Calculated properties

PBEsol + dilute-defect thermodynamics run on AlCu3 (Pmmn), Al-rich by 0.2 at.%, lattice parameter a smaller than b (remark: the same calculation in r2SCAN missed its lab check on diffusion in compounds) finished: E_a,eff(V_Al, ∥b, 300 °C), formation + migration = 2.86 eV, E_a,eff(V_Cu, ∥b, 300 °C), formation + migration = 1.78 eV, E_a = E_f + E_m for diffusion along [010] mediated by Cu antisite-vacancy pairs at 300 °C, effective value = 3.42 eV, effective Arrhenius activation energy at 300 °C for interstitial diffusion of Cu along [010], defect formation included = 3.37 eV